Computed values

harmonic transition-state theory on rev-vdW-DF2 gives the step HBr* + O* → OH* + Br* on the (110) surface of tetragonal MoSi2, Mo/Si-terminated (remark: this method missed its lab check on barriers) a log10 of the forward rate constant in site⁻¹ s⁻¹ at 200 °C and unit coverages of 10.2, a log10 of the forward rate constant in site⁻¹ s⁻¹ at 300 °C and unit coverages of 10.5, a log10 of the forward rate constant in site⁻¹ s⁻¹ at 400 °C and unit coverages of 10.8 and a log10 of the reverse rate constant in s⁻¹ at 300 °C, per site at unit coverages of 4.6.